Computed values

At the r²SCAN+D3(BJ) level, ordered ZrTe₁.₂₅S₀.₇₅ [Cm] shows a mean first-shell distance at the Zr site of 2.746 Å. At the r²SCAN+rVV10 level, ordered ZrS₀.₅Te₁.₅ [Pm] shows a mean first-shell distance at the Zr site of 2.563 Å. At the DFT-PBEsol level, Co1 Rh5 Sn4 Zr4 [Pm] shows a mean first-shell distance at the Zr site of 2.958 Å. According to r²SCAN+rVV10, S4 Sn1 Te2 Zr2 [Cm] has a mean first-shell distance at the Zr site of 2.685 Å.